Within r2SCAN with HSE06 band edges, the point defect Co_Li in TaLi₅O₅ [C2/m] (Wyckoff 4i, at 0.29 0 0.15 in direct coordinates) is found to have an ε(3+/4+) − Ev of 0.46 eV.
The point defect V_S in AlCdSbS [R3m] was studied in DD-RSH-CAM, where its ε(0/2+) − Ev equals 0.24 eV and its Ec − ε(0/2+) equals 1.02 eV.
C on Bi's site in Ti2Ni2AlBi [I-42d] was studied in hybrid DFT (HSE06), where its ε(0/+) − Ev equals 0.14 eV, its donor ionization energy (0/+) equals 0.52 eV, its acceptor ionization energy (-/0) equals 0.20 eV and its Ec − ε(-/0) equals 0.46 eV.
Pt-site vanadium in PtSm₂BaO₅ [P4/mbm] was studied in hybrid DFT (HSE06) (remark: 4f levels left out), where its ε(3-/2-) − Ev equals 3.53 eV and its Ec − ε(3-/2-) equals 0.37 eV.
Within hybrid DFT (HSE06), Co on Sn's site in Cu2CdSnS4 [Pmn21] is found to have an ε(2-/-) − Ev of 0.46 eV and an Ec − ε(2-/-) of 0.67 eV.
The point defect N_S in Ag₂GeTeS₂ [Imm2] was studied in DD-RSH-CAM, where its acceptor ionization energy (-/0) equals 0.45 eV and its Ec − ε(-/0) equals 0.81 eV.
Al on Si's site next to Al on Si's site in alpha-quartz SiO2 [P3221] was studied in hybrid DFT (HSE06) (remark: the host may rearrange around Al_Si–Al_Si(+1)), where its ε(0/+) − Ev equals 0.23 eV and its donor ionization energy (0/+) equals 7.58 eV.
Sb vacancy in CuAu-ordered Ga2SbAs [P-4m2] was studied in hybrid DFT (HSE06), where its ε(-/+) − Ev equals 0.20 eV and its Ec − ε(-/+) equals 0.46 eV.
Within hybrid DFT (HSE06), the Hf_Al–V_O center in rhombohedral lanthanum aluminate [R3̄c] is found to have an acceptor ionization energy (-/0) of 5.19 eV and an Ec − ε(-/0) of 0.28 eV.
The point defect Co_Cd in chalcopyrite cadmium silicon arsenide was studied in hybrid DFT (HSE06), where its acceptor ionization energy (-/0) equals 1.15 eV and its Ec − ε(-/0) equals 0.27 eV.
Within DD-RSH-CAM, the point defect Si_V in VTaO₅ [P2₁/c] (at (0.15, 0.74, 0.56) on a 4e lattice site) (remark: further charges may be stable) is found to have an ε(0/+) − Ev of 1.66 eV and a donor ionization energy (0/+) of 3.48 eV.
O on As's site in ZnSnSbAs [Cc] was studied in hybrid DFT (HSE06) (remark: further charges may be stable), where its ε(-/+) − Ev equals 0.19 eV and its Ec − ε(-/+) equals 0.32 eV.
Within hybrid DFT (HSE06), the point defect V_Mg in InMg₂AgS₄ [I4̄2m] (remark: further charges may be stable) is found to have an ε(0/2+) − Ev of 0.71 eV and an Ec − ε(0/2+) of 2.11 eV.
The point defect Oᵢ in anatase titanium dioxide [I4₁/amd] was studied in r2SCAN with HSE06 band edges (remark: further charges may be stable), where its ε(0/3+) − Ev equals 1.11 eV and its Ec − ε(0/3+) equals 2.53 eV.
Within hybrid DFT (HSE06), the point defect Cᵢ in Sc₄C₃ [I4̄3d] is found to have an ε(2-/-) − Ev of 0.18 eV and an Ec − ε(2-/-) of 0.83 eV.
The point defect Nbᵢ in monoclinic aluminum niobate [C2/m] was studied in r2SCAN with HSE06 band edges, where its ε(4+/5+) − Ev equals 2.03 eV, its Ec − ε(4+/5+) equals 2.65 eV, its ε(3+/4+) − Ev equals 2.19 eV, its Ec − ε(3+/4+) equals 2.48 eV, its ε(2+/3+) − Ev equals 2.90 eV and its Ec − ε(2+/3+) equals 1.78 eV.